Calculated properties

Crystal, Case, Method, Remark, Result
gaseous MoFCl2, name: dichlorofluoromolybdenum, binary-encounter-Bethe (BEB) theory on Hartree-Fock orbitals with an ωB97M-V threshold, not checked against measurements, total EI cross section (10 eV) 0.0277 Å²
gaseous Ga(NHMe), name: (methylamido)gallium, binary-encounter-Bethe (BEB) theory on G0W0 levels//ωB97X-D3(BJ), not checked against measurements, total EI cross section (10 eV) 0.424 Å²; total EI cross section (12 eV) 1.10 Å²; total EI cross section (15 eV) 2.16 Å²; total EI cross section (20 eV) 4.16 Å²; total EI cross section (30 eV) 6.82 Å²; total EI cross section (50 eV) 8.96 Å²
gaseous Co(OMe)2, name: dimethoxocobalt, binary-encounter-Bethe (BEB) theory on G0W0 levels//ωB97X-D3(BJ), not checked against measurements, total EI cross section (10 eV) 0.0396 Å²; total EI cross section (12 eV) 0.626 Å²; total EI cross section (15 eV) 1.77 Å²; total EI cross section (20 eV) 4.43 Å²; total EI cross section (30 eV) 8.39 Å²; total EI cross section (50 eV) 12.1 Å²
gaseous isoprene, "name: 2-methyl-1,3-butadiene", binary-encounter-Bethe (BEB) theory on G0W0 levels//ωB97X-D3(BJ), not checked against measurements, total EI cross section (10 eV) 0.180 Å²; total EI cross section (12 eV) 0.625 Å²; total EI cross section (15 eV) 1.89 Å²; total EI cross section (20 eV) 4.80 Å²; total EI cross section (30 eV) 9.14 Å²; total EI cross section (50 eV) 12.6 Å²